Computed values

Calculations on HfAsP (P4/nmm) with DFT-PBEsol (remark: without LO-TO splitting) yield a highest zone-center phonon of 331 cm-1.
With DFT-r2SCAN, we obtain for rhombohedral In3GaP2Sb2 (R3m) (+2.4% (0001) biaxial strain) (remark: without LO-TO splitting) a highest zone-center phonon of 335 cm-1.
Calculations on monoclinic Ga2AlB3N2P4 (Cm) with DFT-r2SCAN (remark: without LO-TO splitting) yield a highest zone-center phonon of 914 cm-1.
Calculations on C40 tantalum digermanide (external pressure of 10 GPa) with DFT-PBEsol (remark: without LO-TO splitting) yield a highest zone-center phonon of 272 cm-1.
Calculations on tetragonal Fe6SnGe (P4/mmm) with MACE-MPA-0 (machine-learned potential) (remark: without LO-TO splitting) yield a highest zone-center phonon of 237 cm-1.
With PBEsol+D3(BJ), we obtain for tetragonal strontium thioaluminate (I422) (+1.6% (110) biaxial strain, out-of-plane dimension fixed) (remark: without LO-TO splitting) a highest zone-center phonon of 508 cm-1.
With PET-OMAD-S+D3(BJ) (machine-learned potential), we obtain for Sr2SCl2 (R-3m) (on the lattice of Sr2SBr2) (remark: without LO-TO splitting) a highest zone-center phonon of 236 cm-1.
Calculations on Ga4PAsSb2 (P3m1) with PET-OMat-S (machine-learned potential) (remark: without LO-TO splitting) yield a highest zone-center phonon of 326 cm-1.
With DFT-PBEsol, we obtain for tetragonal Cd2Zn3Te5 (I-4m2) (+2.4% shear, axes [100] and [001]) (remark: without LO-TO splitting) a highest zone-center phonon of 190 cm-1.
With PET-OMAD-S (machine-learned potential), we obtain for trigonal Sn3Ge4C (P3m1) (under uniaxial strain of -1% in the [0001] direction) (remark: without LO-TO splitting) a highest zone-center phonon of 582 cm-1.
With MACE-MPA-0 (machine-learned potential), we obtain for KSeO4 (P-1) (remark: without LO-TO splitting) a highest zone-center phonon of 839 cm-1.
Calculations on AuAs (P4/nmm) with rev-vdW-DF2 (remark: without LO-TO splitting) yield a highest zone-center phonon of 162 cm-1.
Calculations on tetragonal CaCuMgSi2 (I-4m2) (in the CaAgMgSi2 lattice) with DFT-PBEsol (remark: without LO-TO splitting) yield a highest zone-center phonon of 396 cm-1.
With DFT-HSE06, we obtain for orthorhombic barium metal (Cmcm) (remark: without LO-TO splitting) a highest zone-center phonon of 73 cm-1.
With DFT (LDA), we obtain for rhombohedral SrMgTe2 (R-3m) (remark: without LO-TO splitting) a highest zone-center phonon of 227 cm-1.
Calculations on tetragonal LiAg2SbS4 (I-4) (under uniaxial strain of -1% in the [110] direction) with DFT-PBEsol (remark: without LO-TO splitting) yield a highest zone-center phonon of 368 cm-1.
Calculations on tetragonal CuInGa4Te8 (P-42m) with DFT-PBEsol (remark: without LO-TO splitting) yield a highest zone-center phonon of 230 cm-1.
With DFT-PBEsol, we obtain for trigonal AlGeO3 (P-31m) (external pressure of 2.5 GPa) (remark: without LO-TO splitting) a highest zone-center phonon of 804 cm-1.
With DFT-HSE06, we obtain for tetragonal Zr2TiAu (P4/mmm) (-0.8% (100) biaxial strain) (remark: without LO-TO splitting) a highest zone-center phonon of 247 cm-1.
With DFT (LDA), we obtain for Al4AsSb3 (P3m1) (remark: without LO-TO splitting) a highest zone-center phonon of 360 cm-1.
Calculations on Cd3Hg2Zn3S8 (P3m1) (at 4.5 GPa) with PET-MAD-S 1.6+D3(BJ) (machine-learned potential) (remark: without LO-TO splitting) yield a highest zone-center phonon of 369 cm-1.
Calculations on D03 trimanganese silicide with DFT-r2SCAN (remark: doubtful; without LO-TO splitting) yield a highest zone-center phonon of 380 cm-1.
With DFT-r2SCAN, we obtain for orthorhombic dicopper tin trisulfide (Imm2) (-1% (001) biaxial strain) (remark: without LO-TO splitting) a highest zone-center phonon of 355 cm-1.
Calculations on orthorhombic Rb2TlPO4 (Imm2) (in the K2TlPO4 lattice) with DFT-r2SCAN (remark: without LO-TO splitting) yield a highest zone-center phonon of 1039 cm-1.